Computed values

1. BN (boron nitride), (110) thin film, t ≈ 9 Å, outermost B atoms replaced with Ga: DFT-PBE WF 3.11 eV